HISS run on Al_Si near the SiO₂/Al₀.₂₅Ga₀.₇₅N heterointerface on the polar faces, amorphous SiO₂ on Al₀.₂₅Ga₀.₇₅N(0001) (metal polarity), interface 1, 1.7 Å into the SiO₂, O coordination 4 (remark: one site in one model; involves a charge at which the stack's own anions bond to each other; the same calculation in HSE06 missed its lab check) finished: energy of the +1/0 transition level relative to the valence-band edge of Al₀.₂₅Ga₀.₇₅N = 1.06 eV
TASK run on N_3≡Sb configuration, Sb substituting for the dangling-bond Si, near the interface of Si₃N₄ on the polar Al₀.₂₅Ga₀.₇₅N faces, interface 2 between Al₀.₂₅Ga₀.₇₅N (N face, (0001̄)) and amorphous Si₃N₄, 5.1 Å into the Si₃N₄ (remark: one site in one model; the same calculation in HSE06 missed its lab check) finished: energy of the -1/-2 transition level relative to the valence-band edge of Al₀.₂₅Ga₀.₇₅N = 3.33 eV